Calculated properties

| formula | symmetry | case | theory | remark | result |
|---|---|---|---|---|---|
| gaseous CoH(CO)4 | - | name: tetracarbonylhydridocobalt | binary-encounter-Bethe (BEB) theory on G0W0 levels//ωB97X-D3(BJ) | not checked against measurements | total cross section for ionization by electron impact at 10 eV 0.167 Å²; total cross section for ionization by electron impact at 12 eV 0.590 Å²; total cross section for ionization by electron impact at 15 eV 1.32 Å²; total cross section for ionization by electron impact at 20 eV 3.73 Å²; total cross section for ionization by electron impact at 30 eV 8.55 Å²; total cross section for ionization by electron impact at 50 eV 13.3 Å² |
| V_Ga near the Al2SiO5/GaN(0001) interface | - | 6.1 Å into the GaN from interface 1, the Ga face, (0001), of GaN against Al2SiO5, at a site bonded to 4 N | DFT-HSE06 | one site in one model | total spin magnetic moment (q = -1) 2 μB; minimum nitrogen–nitrogen separation across the vacancy in the -1 charge state 3.46 Å; Hirshfeld spin population of the most spin-polarized atom, N, charge state -1 0.75 μB |
| ML MoS2 with 1/16 of its upper-layer S sites vacant | - | etch step COF2(g) → COF (near the surface, with no covalent bond to it) + F (on 3 Mo) (COF2 breaking its C-F bond), 1.40 nm² cell | transition-state theory on rev-vdW-DF2//r2SCAN+rVV10 | not checked against measurements | log₁₀[r(1 Torr, 25 °C)/s⁻¹] for reaction from the gas phase (r per free site) -17.0; log₁₀[r(1 Torr, 250 °C)/s⁻¹] for reaction from the gas phase (r per free site) -8.4; log₁₀[r(1 Torr, 600 °C)/s⁻¹] for reaction from the gas phase (r per free site) -3.6; base-10 logarithm of the first-order rate constant in s⁻¹ for reaction of the adsorbed reactant at 25 °C -9.9; base-10 logarithm of the first-order rate constant in s⁻¹ for reaction of the adsorbed reactant at 250 °C -0.2 |
| reaction Ir(C2H4)2(acac)* → Ir(C2H4)2* + acac* on Ir(111) precovered with 6.2 CH3 per nm² | - | 1.61 nm² cell, acac: acetylacetonate | r2SCAN+rVV10//rev-vdW-DF2 | the same calculation in rev-vdW-DF2 missed its lab check on clean surfaces' barriers | activation barrier relative to the adsorbed reactant 0.89 eV; saddle-point energy with respect to the gaseous reactant 0.03 eV |
| HfZrO4 (HZO) | Pc, No. 7 | complex formed by a W dopant on a Hf site and a Si dopant on a Hf site, polar orthorhombic phase, Hf and Zr in alternate (001) planes, charge +1, spin 1/2, about C1 symmetry, nucleus: Si with 4 O at 1.64 to 1.69 Å, part of the defect, 4.15 Å from the atom with the most spin | DFT-HSE06 | the isotropic part lacks core polarization | ²⁹Si principal hyperfine coupling constant (smallest in magnitude) 0.15 MHz; ²⁹Si principal hyperfine coupling constant (intermediate in magnitude) 0.18 MHz; silicon-29 hyperfine interaction along the principal axis of strongest coupling -0.47 MHz |
| wurtzite AlN | P63mc | interstitial Al, net spin 0 μB at charge +3 and 1 μB at charge +2, in a metastable form at charge +2 | DFT-r2SCAN | one charge is never the lowest (negative U); one vibration describes it poorly; from an extrapolated curve; such barriers missed their lab check, and real ones can be far lower | Eb,n (classical, CC diagram, q = +3 before capture) 0.06 eV; ΔEb for e⁻ capture (Marcus), initial charge state +3 0.01 eV; Marcus barrier for valence-band hole capture by the +2 charge state 0.41 eV |
| wurtzite ZnO | P63mc | N on O's site, neutral, 1 unpaired electron, 1e20 defects/cm³, 300 K, relaxation-time approximation | PBEsol (partly with r2SCAN force constants) + T-matrix and Boltzmann transport | the same calculation in r2SCAN missed its lab check; leaves out scattering by the defect's spin or reorientation; the change in the bonds probably reaches beyond the atoms calculated; sensitive to a small gap between the defect's levels | 50% accumulation frequency of the lattice thermal conductivity 2.0 THz; phonon mean free path at 50% cumulative thermal conductivity 130 nm |
| cubic BN (boron nitride) | F-43m, No. 216 | recoiling N atom, bonded to 4 B, 184-atom cell at 0 K, kicked along [-0.08 -1 -0.75], 33° from pointing at a bonded neighbour, on a line that passes 0.4 Å from the N atom 2.5 Å ahead | r2SCAN molecular dynamics | not checked against measurements; from the kinematics of one head-on collision with a free atom | minimum incident H ion energy to transfer the threshold displacement energy (any surviving defect) 124 eV; minimum incident He ion energy to transfer the threshold displacement energy (any surviving defect) 45.0 eV; minimum incident B ion energy to transfer the threshold displacement energy (any surviving defect) 31.6 eV; minimum incident F ion energy to transfer the threshold displacement energy (any surviving defect) 31.8 eV; minimum incident Ar ion energy to transfer the threshold displacement energy (any surviving defect) 40.5 eV; minimum incident As ion energy to transfer the threshold displacement energy (any surviving defect) 58.6 eV |
| cubic Mo3Si (trimolybdenum silicide) | Pm-3n, No. 223 | vacancy-mediated La diffusion, on Mo's site, paired with a vacancy of Mo, rich limits set by the pure elements or spontaneous vacancies, ignoring other compounds | PBEsol on r2SCAN geometries | the same calculation in r2SCAN missed its lab check; diffusion in real samples may be far faster | activation energy of diffusion with equilibrium vacancies, Mo-rich 4.23 eV; activation energy of diffusion with equilibrium vacancies, Si-rich 3.73 eV |
| orthorhombic HfO2 (hafnia) | Pca21, No. 29 | complex formed by a F dopant on an O site and a F dopant on an O site, charge -1, spin 1/2, on the O site with 3 Hf at a mean 2.10 Å and the O site with 4 Hf at a mean 2.18 Å, about C1 symmetry, nucleus: Hf with 6 O at 2.09 to 2.26 Å, 3.19 Å from the atom with the most spin | PBEsol on HSE06 geometries | this charge is never the stable one; the electron may be partly the host's own | integrated spin magnetization in the atom's Voronoi volume 0.184 electrons |
| polar orthorhombic (Pca21) ZrO2 with La on 6.25% of the cation sites and compensating vacancies on 1.56% of the O sites | - | (001) film at -1% biaxial strain, one quasi-random Zr30La2O63 cell, lowest unconstrained path found for polarization reversal in 32 formula units | r2SCAN+rVV10 | - | volume per cation site (TS) 34.20 Å^3; calculated electronic band gap (at the transition state) 3.98 eV |
| shorted thin-film capacitor of wurtzite-structured Zn0.67Mg0.33O(0001) with Al-terminated NiAl(001) as top and bottom electrodes | - | 8 cation planes thick, ordered alloy with zigzag chains of the rarer cation, CsCl-type NiAl strained to fit the film, single domain | PBEsol on r2SCAN+rVV10 geometries | not checked against measurements; an interface reacted; sensitive to the k-mesh; carriers spilled into the film in r2SCAN+rVV10, so barriers and fields reflect a pinned band edge, not the interface | out-of-plane electric field E_film (negative if opposed to the polarization P) 1.6 MV/cm |
| gaseous YH2(NH2) | - | name: amidodihydridoyttrium | binary-encounter-Bethe (BEB) theory on G0W0 levels//ωB97X-D3(BJ) | not checked against measurements | total cross section for ionization by electron impact at 10 eV 0.269 Å²; total cross section for ionization by electron impact at 12 eV 1.43 Å²; total cross section for ionization by electron impact at 15 eV 3.09 Å²; total cross section for ionization by electron impact at 20 eV 5.26 Å²; total cross section for ionization by electron impact at 30 eV 7.57 Å²; total cross section for ionization by electron impact at 50 eV 9.13 Å² |
| InP (indium(III) phosphide) | - | complex formed by a P-on-In antisite and a P-on-In antisite, charge -2, C1 symmetry | DFT-r2SCAN | further local modes may be missing | mean distance from P to 3 P neighbours (for one of the defect's two P, 64-site cell, one k-point) 2.179 Å; mean distance from P to 2 P neighbours (for the other of the defect's two P, 64-site cell, one k-point) 2.190 Å; total spin moment m_spin 0 μB |
| amorphous InZnO_x (In/Zn = 1/1) | - | 90 O atoms, defect-free, quenched sample 5 | r2SCAN with semicore states | such values missed their lab check; a learned potential made the glass | mean absolute C_Q(¹⁷O) (all sites) 2.74 MHz; average absolute ¹⁷O NQCC (C_Q) across the 16 sites bonded to 3 metal cations 4.16 MHz; average absolute ¹⁷O NQCC (C_Q) across the 71 sites bonded to 4 metal cations 2.46 MHz; average absolute ¹⁷O NQCC (C_Q) across the 3 sites bonded to 5 metal cations 1.57 MHz |
| Be_i in amorphous Ti38B25N37 | - | relaxed from the largest voids, mean over sites | PBEsol on r2SCAN geometries | not checked against measurements; a learned potential made the glass | insertion energy relative to bulk Be -0.49 eV |